1. In<sub>4</sub>Au<sub>3</sub>Sb<sub>2</sub> in Immm: PBEsol min. optical phonon freq. at Γ (imag. as negative) 26.89 cm^-1
2. CuSrAsF in P4/nmm: PET-MAD-S 1.6 (machine-learned potential) min. optical phonon freq. at Γ (imag. as negative) 75.67 cm^-1
3. AlCo<sub>2</sub>Zr<sub>2</sub> in P4/mbm: PBEsol min. optical phonon freq. at Γ (imag. as negative) 82.50 cm^-1
4. MAX-phase AlHf<sub>2</sub>C: PET-MAD-S 1.6 (machine-learned potential) min. optical phonon freq. at Γ (imag. as negative) 55.04 cm^-1
5. Al<sub>3</sub>GaPSb<sub>3</sub> in R3m: PET-OMat-S (machine-learned potential) min. optical phonon freq. at Γ (imag. as negative) 41.25 cm^-1
6. AuTi<sub>4</sub>C<sub>2</sub>Sb in P-6m2: PET-OMat-S (machine-learned potential) min. optical phonon freq. at Γ (imag. as negative) 65.17 cm^-1
7. HgSr<sub>2</sub>AsSb in Cmc2<sub>1</sub>: PBEsol min. optical phonon freq. at Γ (imag. as negative) 42.78 cm^-1
8. Nb<sub>2</sub>TaTiN<sub>4</sub> in P4mm: PET-OMat-S (machine-learned potential) min. optical phonon freq. at Γ (imag. as negative) 87.32 cm^-1
9. PdY<sub>2</sub>As<sub>2</sub> in P6<sub>3</sub>mc: PBEsol min. optical phonon freq. at Γ (imag. as negative) 61.99 cm^-1
10. Al<sub>4</sub>Cu<sub>5</sub> in I4/mmm: PET-MAD-S 1.6 (machine-learned potential) min. optical phonon freq. at Γ (imag. as negative) 121.4 cm^-1
11. NbWSSe3 in Pmn21: rVV10 min. optical phonon freq. at Γ (imag. as negative) 19.30 cm^-1
12. Au<sub>2</sub>RhSc<sub>3</sub> in P4/mmm: PBEsol min. optical phonon freq. at Γ (imag. as negative) 53.23 cm^-1
13. TiZr<sub>2</sub>S<sub>3</sub>Se<sub>3</sub> in Cm: PET-OMat-S+D3(BJ) (machine-learned potential) min. optical phonon freq. at Γ (imag. as negative) 52.87 cm^-1
14. AlZn<sub>2</sub>Cu in I4/mmm: PBEsol min. optical phonon freq. at Γ (imag. as negative) 122.5 cm^-1
15. Ni<sub>2</sub>PdCo<sub>3</sub> in P4/mmm: EAM (force field) min. optical phonon freq. at Γ (imag. as negative) 92.27 cm^-1
16. VMgN<sub>2</sub> in R-3m: SevenNet-0 (machine-learned potential) min. optical phonon freq. at Γ (imag. as negative) -221.1 cm^-1